First-principles data

We ran DFT-r2SCAN on Rb2InBiI6 in R-3 (-2.4% biaxial strain in the (11-20) plane) and found that its E(ε) − E(0) is 2.750 meV/atom and its average of the two in-plane principal stresses (tension taken as positive) is -0.395 GPa.

When MgCdHg2Te4 in P-42m, tetragonal is calculated with DFT-HSE06, the calculated direct band gap is 1.075 eV.